Relaxed structures from a DFT study of interstitial Na at the Cd core of the 30° Shockley partial in CdTe (F-43m)

They can include metastable forms and reference structures, such as a clean host or a free molecule. Learned potentials proposed many of the starting structures, and made any amorphous part.

The defect in the dipole's cell (Cd288NaTe288, charge +1), relaxed in r2SCAN:
577
Lattice="24.8616 -22.7179 1.0841 23.4425 22.7179 -1.3517 0 0 18.5481" pbc="T T T"
Cd 33.179 11.881 -0.661
Cd 17.088 11.748 -0.558
Te 17.124 14.616 -0.56
Te 27.89 7.083 -0.454
Cd 30.534 8.082 -0.513
Te 22.48 10.842 -0.49
Te 30.518 10.899 -0.545
Cd 25.155 11.801 -0.488
Te 25.175 14.638 -0.464
Cd 19.819 15.551 -0.477
Cd 27.851 15.615 -0.504
Cd 27.954 4.255 -0.358
Cd 22.488 7.998 -0.45
Te 19.877 18.404 -0.398
Te 27.896 18.446 -0.42
Cd 22.577 19.371 -0.374
Te 30.878 -0.508 -0.122
Cd 17.449 0.372 -0.054
Cd 25.518 0.471 -0.136
Cd 33.469 0.54 -0.078
Te 20.346 -4.253 0.131
Cd 22.997 -3.31 0.071
Cd 31.091 -3.34 0.115
Te 17.762 -8.035 0.346
Cd 36.607 -7.158 0.329
Te 36.668 -4.251 0.282
Cd 15.042 -3.244 0.346
Cd 12.417 -7.07 0.616
Cd 39.39 -3.371 0.611
Te 9.738 -8.027 0.734
Te 12.398 -4.277 0.691
Cd 7.136 -3.28 0.849
Te 39.6 -0.499 0.908
Te 47.586 -0.502 0.856
Cd 44.946 0.469 0.917
Te 7.231 -0.448 0.965
Cd 4.598 0.5 1.088
Te 4.87 3.334 1.327
Cd 7.594 4.249 1.338
Cd 39.961 4.387 1.326
Te 7.654 7.105 1.442
Te 39.931 7.185 1.409
Cd 37.247 0.768 1.571
Te 13.119 3.176 1.617
Te 37.257 3.519 1.643
Cd 10.372 7.969 1.552
Cd 34.539 8.143 1.633
Te 34.533 10.948 1.647
Cd 13.073 11.759 1.64
Te 15.764 7.031 1.729
Cd 15.778 4.162 1.781
Te 31.903 7.124 1.792
Cd 18.442 7.969 1.817
Te 18.445 10.829 1.766
Te 26.505 10.863 1.83
Cd 21.127 11.771 1.825
Cd 29.17 11.842 1.779
Te 21.157 14.62 1.841
Te 29.18 14.668 1.809
Te 21.268 3.3 1.934
Cd 31.932 4.31 1.881
Te 23.861 7.077 1.875
Cd 26.526 8.03 1.862
Cd 23.842 15.579 1.858
Te 23.896 18.421 1.937
Cd 26.583 19.403 1.905
Cd 13.6 0.305 1.991
Te 29.314 3.295 1.968
Cd 23.929 4.24 1.97
Te 26.876 -0.494 2.191
Te 34.882 -0.496 2.214
Cd 21.509 0.474 2.173
Cd 29.513 0.475 2.188
Te 18.876 -0.486 2.26
Cd 24.403 -18.445 2.442
Te 24.382 -4.259 2.382
Te 32.491 -4.272 2.432
Cd 27.044 -3.327 2.374
Te 21.713 -19.421 2.514
Te 24.471 -15.609 2.529
Cd 27.16 -14.663 2.502
Te 27.175 -11.818 2.525
Cd 29.861 -10.897 2.542
Te 21.781 -8.028 2.544
Te 29.849 -8.042 2.496
Cd 24.449 -7.093 2.486
Cd 35.168 -3.363 2.51
Cd 19.001 -3.308 2.458
Cd 19.18 -14.612 2.624
Te 35.245 -11.874 2.618
Cd 21.823 -10.855 2.569
Cd 32.533 -7.142 2.552
Te 16.367 -4.284 2.631
Te 19.146 -11.797 2.667
Te 37.957 -8.077 2.659
Cd 16.419 -7.092 2.674
Cd 40.656 -7.172 2.844
Cd 13.774 -10.844 2.85
Te 13.753 -8.037 2.916
Te 40.717 -4.301 2.928
Cd 43.433 -3.37 3.015
Cd 11.122 -3.275 3.036
Cd 8.411 -7.071 3.061
Te 8.438 -4.255 3.149
Te 43.598 -0.521 3.227
Cd 40.996 0.52 3.236
Te 11.188 -0.472 3.325
Cd 8.578 0.533 3.265
Te 3.264 -0.474 3.399
Cd 0.62 0.481 3.451
Te 41.186 3.32 3.626
Te 8.948 3.343 3.664
Cd 38.594 8.128 3.741
Cd 11.718 4.171 3.864
Te 11.701 7.041 3.895
Te 35.906 7.221 3.939
Cd 35.86 4.432 3.973
Cd 14.401 7.934 4.047
Te 14.414 10.812 3.969
Cd 33.18 11.882 3.974
Te 17.213 3.28 4.144
Cd 30.542 8.071 4.113
Te 22.48 10.848 4.148
Te 30.521 10.892 4.089
Cd 17.097 11.749 4.084
Cd 25.156 11.803 4.15
Te 17.134 14.614 4.08
Cd 27.85 15.619 4.133
Te 33.292 3.326 4.199
Cd 19.879 4.22 4.242
Te 19.818 7.067 4.15
Te 27.89 7.09 4.182
Cd 22.492 8.005 4.19
Te 25.173 14.641 4.174
Cd 19.827 15.549 4.163
Te 19.893 18.401 4.244
Te 27.895 18.45 4.215
Te 25.308 3.296 4.299
Cd 27.953 4.263 4.278
Cd 22.59 19.372 4.266
Te 14.904 -0.501 4.502
Te 22.875 -0.483 4.502
Te 30.884 -0.51 4.509
Cd 25.518 0.47 4.499
Cd 33.487 0.528 4.52
Cd 17.525 0.47 4.581
Cd 28.409 -18.446 4.735
Te 28.42 -4.27 4.699
Cd 31.089 -3.351 4.737
Cd 23.02 -3.312 4.696
Te 25.709 -19.404 4.756
Cd 20.434 -18.431 4.841
Te 28.489 -15.601 4.818
Cd 31.19 -14.682 4.849
Cd 25.83 -10.878 4.842
Te 25.804 -8.037 4.806
Cd 28.478 -7.116 4.806
Te 20.369 -4.261 4.771
Te 36.633 -4.223 4.824
Te 20.472 -15.606 4.933
Cd 23.155 -14.649 4.852
Te 23.152 -11.815 4.885
Te 31.213 -11.824 4.861
Cd 33.914 -10.935 4.938
Te 33.916 -8.056 4.872
Cd 20.431 -7.084 4.866
Cd 36.599 -7.116 4.949
Cd 15.023 -3.278 4.947
Cd 17.805 -10.855 4.995
Te 17.77 -8.041 4.986
Te 15.124 -11.783 5.156
Cd 39.345 -3.384 5.237
Cd 12.418 -7.08 5.252
Te 12.392 -4.277 5.35
Te 9.737 -8.025 5.372
Cd 7.137 -3.284 5.478
Te 39.595 -0.508 5.541
Te 47.586 -0.501 5.496
Te 7.248 -0.451 5.589
Cd 44.946 0.47 5.556
Cd 4.611 0.501 5.723
Cd 12.488 0.3 5.826
Te 4.881 3.333 5.963
Cd 7.61 4.243 5.996
Cd 39.961 4.386 5.961
Te 39.932 7.183 6.045
Te 7.659 7.1 6.087
Cd 37.246 0.768 6.199
Te 13.034 3.166 6.183
Cd 10.381 7.948 6.236
Te 37.257 3.519 6.276
Cd 34.539 8.142 6.266
Te 34.534 10.946 6.282
Cd 13.07 11.762 6.272
Cd 15.744 4.067 6.441
Te 15.741 6.966 6.376
Te 31.903 7.121 6.428
Te 18.436 10.808 6.409
Cd 29.17 11.839 6.409
Te 29.177 14.664 6.444
Cd 31.934 4.306 6.505
Te 23.865 7.078 6.512
Cd 18.409 7.942 6.459
Cd 26.529 8.031 6.5
Te 26.505 10.864 6.466
Cd 21.117 11.76 6.465
Te 21.154 14.612 6.484
Cd 23.838 15.576 6.497
Cd 26.585 19.4 6.546
Te 21.276 3.299 6.576
Te 29.314 3.296 6.605
Cd 23.935 4.242 6.606
Te 23.897 18.418 6.581
Te 26.877 -0.493 6.83
Te 34.882 -0.496 6.848
Cd 21.519 0.471 6.807
Cd 29.514 0.475 6.802
Te 18.886 -0.479 6.891
Te 24.382 -4.258 7.022
Cd 27.044 -3.326 7.003
Cd 24.401 -18.445 7.079
Cd 27.157 -14.662 7.136
Te 29.849 -8.042 7.128
Cd 24.449 -7.093 7.121
Te 32.491 -4.273 7.07
Cd 35.167 -3.365 7.065
Cd 18.985 -3.305 7.068
Te 21.712 -19.421 7.151
Te 24.469 -15.609 7.165
Te 27.173 -11.817 7.16
Cd 21.823 -10.855 7.208
Cd 29.859 -10.897 7.172
Te 21.781 -8.029 7.185
Cd 32.533 -7.142 7.172
Cd 19.181 -14.613 7.261
Te 35.247 -11.887 7.268
Te 19.147 -11.799 7.307
Te 37.959 -8.076 7.271
Cd 16.419 -7.077 7.301
Te 16.354 -4.274 7.259
Cd 13.773 -10.841 7.485
Cd 40.657 -7.172 7.478
Te 40.722 -4.3 7.543
Te 13.755 -8.035 7.554
Cd 43.437 -3.369 7.645
Cd 8.406 -7.072 7.7
Cd 11.082 -3.215 7.667
Te 8.423 -4.258 7.788
Te 43.593 -0.52 7.864
Cd 8.644 0.426 7.904
Cd 40.989 0.519 7.862
Te 3.27 -0.476 8.031
Cd 0.625 0.48 8.086
Te 11.234 -0.484 8.159
Te 8.931 3.281 8.313
Te 41.184 3.317 8.263
Cd 38.595 8.128 8.376
Cd 11.704 4.025 8.524
Te 11.71 6.946 8.548
Cd 35.861 4.43 8.602
Te 35.906 7.219 8.575
Te 14.402 10.813 8.606
Cd 33.179 11.881 8.608
Cd 14.38 7.932 8.672
Cd 30.536 8.079 8.74
Te 30.518 10.897 8.723
Cd 17.088 11.747 8.719
Te 17.124 14.614 8.72
Te 17.202 3.227 8.79
Te 33.292 3.323 8.833
Te 19.815 7.055 8.782
Te 27.89 7.085 8.821
Cd 22.487 7.998 8.823
Te 22.48 10.842 8.785
Cd 25.155 11.801 8.786
Te 25.174 14.639 8.812
Cd 19.819 15.55 8.8
Cd 27.851 15.615 8.77
Te 25.308 3.297 8.938
Cd 19.851 4.204 8.87
Cd 27.954 4.257 8.916
Te 19.877 18.403 8.887
Te 27.896 18.447 8.856
Cd 22.578 19.37 8.905
Te 14.865 -0.554 8.963
Te 22.874 -0.479 9.144
Te 30.884 -0.509 9.142
Cd 25.519 0.472 9.136
Cd 33.485 0.524 9.139
Cd 17.449 0.373 9.22
Te 28.422 -4.272 9.334
Cd 22.995 -3.31 9.32
Te 25.71 -19.404 9.391
Cd 28.41 -18.448 9.366
Te 25.804 -8.039 9.442
Cd 28.478 -7.122 9.437
Te 20.345 -4.253 9.398
Te 36.694 -4.259 9.354
Cd 31.086 -3.342 9.357
Cd 20.433 -18.434 9.479
Te 28.485 -15.602 9.452
Cd 23.155 -14.652 9.49
Cd 31.183 -14.678 9.481
Te 23.153 -11.818 9.522
Te 31.21 -11.82 9.494
Cd 25.832 -10.881 9.479
Te 33.913 -8.042 9.506
Cd 20.421 -7.077 9.501
Te 20.472 -15.608 9.571
Cd 33.906 -10.92 9.568
Cd 17.801 -10.85 9.63
Te 17.761 -8.036 9.619
Cd 36.613 -7.16 9.574
Cd 15.041 -3.244 9.618
Te 15.122 -11.783 9.791
Cd 12.417 -7.07 9.888
Cd 39.391 -3.388 9.867
Te 9.738 -8.027 10.006
Te 12.398 -4.277 9.964
Cd 7.136 -3.279 10.124
Te 47.588 -0.502 10.13
Te 39.596 -0.513 10.179
Te 7.232 -0.448 10.239
Cd 44.948 0.468 10.19
Cd 4.598 0.5 10.363
Te 4.871 3.334 10.602
Cd 7.595 4.249 10.612
Cd 39.956 4.38 10.596
Te 7.654 7.106 10.716
Te 39.927 7.178 10.681
Cd 10.373 7.968 10.826
Cd 37.248 0.75 10.855
Te 13.12 3.177 10.891
Te 37.25 3.502 10.909
Cd 34.541 8.148 10.898
Te 34.533 10.952 10.918
Cd 13.07 11.776 10.915
Te 15.764 7.033 11.007
Te 18.445 10.829 11.044
Cd 29.172 11.84 11.048
Cd 15.777 4.164 11.056
Cd 31.912 4.333 11.105
Te 23.861 7.078 11.149
Te 31.899 7.141 11.059
Cd 18.442 7.969 11.092
Cd 26.526 8.032 11.135
Te 26.506 10.864 11.104
Cd 21.127 11.77 11.1
Te 21.156 14.62 11.118
Te 29.181 14.666 11.082
Cd 23.841 15.579 11.133
Te 21.267 3.3 11.208
Te 29.314 3.283 11.246
Cd 23.926 4.241 11.242
Te 23.895 18.421 11.216
Cd 26.582 19.402 11.182
Cd 13.601 0.305 11.265
Cd 21.507 0.473 11.446
Cd 29.531 0.462 11.442
Te 18.875 -0.486 11.533
Te 26.885 -0.486 11.471
Te 34.868 -0.512 11.506
Te 24.349 -4.266 11.648
Cd 35.263 -3.456 11.553
Cd 26.995 -3.316 11.594
Cd 24.403 -18.446 11.716
Te 32.492 -4.275 11.716
Cd 19.001 -3.308 11.726
Te 21.713 -19.422 11.789
Te 24.471 -15.61 11.803
Cd 27.16 -14.665 11.775
Te 27.175 -11.819 11.798
Cd 21.818 -10.861 11.841
Cd 29.862 -10.902 11.811
Te 21.773 -8.034 11.816
Te 29.849 -8.042 11.764
Cd 32.541 -7.17 11.824
Cd 24.44 -7.102 11.753
Cd 19.176 -14.617 11.896
Te 35.246 -11.873 11.891
Te 19.142 -11.802 11.94
Te 37.945 -8.053 11.93
Cd 16.419 -7.091 11.946
Te 16.367 -4.284 11.903
Cd 13.774 -10.841 12.122
Cd 40.652 -7.174 12.121
Te 13.753 -8.035 12.189
Te 40.691 -4.3 12.206
Cd 8.412 -7.071 12.334
Cd 43.416 -3.372 12.291
Cd 11.123 -3.275 12.31
Te 8.44 -4.255 12.423
Te 43.596 -0.523 12.499
Cd 8.578 0.533 12.539
Cd 40.998 0.52 12.498
Te 11.189 -0.471 12.599
Te 3.264 -0.475 12.674
Cd 0.62 0.48 12.726
Te 8.949 3.344 12.938
Te 41.182 3.318 12.898
Cd 38.603 8.137 13.013
Cd 11.719 4.172 13.139
Cd 35.903 4.458 13.239
Te 11.701 7.043 13.169
Te 35.91 7.242 13.211
Te 14.41 10.825 13.244
Cd 33.18 11.883 13.248
Cd 14.399 7.943 13.321
Te 17.213 3.279 13.418
Te 19.819 7.067 13.425
Cd 30.537 8.076 13.386
Te 22.481 10.848 13.422
Te 30.52 10.896 13.362
Cd 17.096 11.753 13.359
Cd 25.157 11.803 13.424
Te 17.127 14.618 13.359
Te 25.175 14.641 13.448
Cd 19.823 15.55 13.438
Cd 27.852 15.617 13.407
Te 33.283 3.453 13.475
Cd 19.879 4.22 13.516
Te 27.889 7.087 13.456
Cd 22.492 8.005 13.464
Te 19.879 18.402 13.521
Te 27.896 18.448 13.489
Cd 22.579 19.371 13.541
Te 25.305 3.298 13.573
Cd 27.95 4.262 13.55
Te 14.904 -0.502 13.776
Te 22.874 -0.482 13.775
Te 30.923 -0.548 13.788
Cd 25.514 0.474 13.774
Cd 33.472 0.722 13.787
Cd 17.525 0.469 13.855
Te 25.709 -19.405 14.03
Cd 28.409 -18.447 14.009
Te 20.36 -4.262 14.044
Te 28.269 -4.326 13.971
Cd 30.87 -3.459 14.003
Cd 23.008 -3.31 13.972
Na 33.737 -2.403 14.003
Cd 20.432 -18.434 14.114
Te 28.488 -15.601 14.092
Cd 23.151 -14.657 14.126
Cd 31.19 -14.683 14.123
Te 31.21 -11.823 14.136
Cd 25.822 -10.898 14.116
Te 25.779 -8.057 14.08
Te 33.915 -8.063 14.148
Cd 28.46 -7.182 14.081
Cd 20.428 -7.085 14.14
Te 36.57 -4.182 14.098
Te 20.467 -15.609 14.207
Te 23.142 -11.824 14.159
Cd 33.914 -10.951 14.214
Cd 36.588 -7.106 14.224
Cd 15.025 -3.279 14.221
Cd 17.807 -10.853 14.269
Te 17.767 -8.04 14.26
Te 15.125 -11.777 14.429
Cd 12.419 -7.079 14.526
Cd 39.319 -3.368 14.505
Te 9.737 -8.024 14.645
Te 12.394 -4.276 14.624
Cd 7.139 -3.284 14.752
Te 39.598 -0.501 14.813
Te 47.583 -0.502 14.769
Cd 44.944 0.47 14.83
Te 7.248 -0.451 14.863
Cd 4.612 0.501 14.997
Cd 12.489 0.3 15.1
Te 4.881 3.334 15.238
Cd 39.964 4.388 15.234
Cd 7.611 4.244 15.27
Te 39.93 7.184 15.319
Te 7.66 7.101 15.361
Cd 37.258 0.785 15.45
Te 13.034 3.167 15.457
Cd 10.383 7.948 15.511
Cd 34.541 8.147 15.545
Cd 13.066 11.782 15.545
Te 37.253 3.529 15.555
Te 15.741 6.967 15.646
Te 34.533 10.952 15.558
Cd 15.744 4.068 15.714
Te 31.896 7.146 15.71
Cd 18.409 7.943 15.733
Te 18.437 10.808 15.681
Te 26.506 10.863 15.741
Cd 21.118 11.76 15.739
Cd 29.172 11.838 15.686
Te 29.178 14.663 15.719
Cd 31.907 4.339 15.826
Te 23.865 7.078 15.786
Cd 26.529 8.031 15.775
Te 21.154 14.612 15.756
Cd 23.839 15.576 15.77
Cd 26.585 19.4 15.818
Te 21.275 3.298 15.85
Te 29.312 3.28 15.873
Cd 23.932 4.243 15.882
Te 23.896 18.418 15.852
Te 26.883 -0.491 16.1
Te 34.89 -0.469 16.142
Cd 21.518 0.47 16.083
Cd 29.528 0.461 16.094
Te 18.885 -0.48 16.165
Te 24.354 -4.264 16.305
Te 32.499 -4.256 16.33
Cd 18.986 -3.306 16.348
Cd 27.002 -3.316 16.33
Te 21.711 -19.421 16.425
Cd 24.4 -18.445 16.353
Te 24.47 -15.609 16.439
Cd 27.158 -14.662 16.412
Te 27.175 -11.817 16.435
Te 29.852 -8.037 16.408
Cd 32.541 -7.153 16.448
Cd 24.441 -7.1 16.403
Cd 19.18 -14.614 16.536
Te 35.249 -11.886 16.546
Cd 21.82 -10.859 16.484
Cd 29.862 -10.897 16.451
Te 21.774 -8.032 16.461
Te 16.354 -4.274 16.534
Te 19.144 -11.8 16.582
Te 37.943 -8.049 16.552
Cd 16.419 -7.077 16.576
Cd 35.271 -3.422 16.555
Cd 13.774 -10.838 16.761
Te 13.755 -8.033 16.828
Cd 40.649 -7.162 16.755
Te 40.687 -4.29 16.817
Cd 43.413 -3.37 16.919
Cd 11.083 -3.215 16.941
Cd 8.407 -7.073 16.975
Te 8.424 -4.259 17.062
Te 43.592 -0.521 17.136
Cd 40.994 0.525 17.147
Cd 8.645 0.426 17.178
Te 3.269 -0.476 17.304
Te 11.235 -0.485 17.433
Cd 0.624 0.48 17.36
Te 41.185 3.324 17.537
Te 8.931 3.281 17.586
Cd 38.596 8.129 17.652
Cd 11.704 4.025 17.798
Te 11.711 6.946 17.823
Cd 35.86 4.436 17.895
Te 35.906 7.224 17.851
Cd 14.38 7.933 17.941
Te 14.402 10.814 17.872
Te 17.202 3.227 18.062
Te 33.29 3.331 18.116
Cd 19.851 4.203 18.145
Te 19.815 7.054 18.055
Te 14.865 -0.555 18.237
Te 25.307 3.296 18.211
Te 22.873 -0.48 18.418
Cd 28.409 -18.448 18.64
Te 28.426 -4.271 18.613
Te 25.709 -19.405 18.665
Te 28.485 -15.602 18.727
Te 25.805 -8.038 18.718
Cd 28.479 -7.12 18.724
Cd 20.435 -18.431 18.753
Te 20.473 -15.606 18.845
Cd 23.156 -14.65 18.764
Cd 31.182 -14.677 18.756
Te 23.154 -11.817 18.796
Te 31.209 -11.819 18.773
Cd 25.833 -10.88 18.755
Cd 33.905 -10.918 18.844
Te 33.908 -8.04 18.783
Cd 20.422 -7.076 18.78
Cd 17.802 -10.849 18.906
Te 15.122 -11.782 19.066
